{"compound": "Zr3Ti3Ge2Sb", "space_group": "P-62m", "method": "HISS", "mean atomic volume [A^3/atom]": 19}